{"formula": "In3Te2Se2(101) slab", "sg": "#12", "xc": "r²SCAN+rVV10", "workfunction [eV]": 4.45}